DFT results

Q: What does HSE give for tetragonal Zn3SSe2 in I-4m2 (+2.4% biaxial (001) strain at constant perpendicular cell length)?
A: The calculated minimum direct band gap is 2.455 eV.

Q: What does GGA-PBEsol give for monoclinic SrNa2SiS3Se in Cm?
A: The calculated minimum direct band gap is 2.758 eV.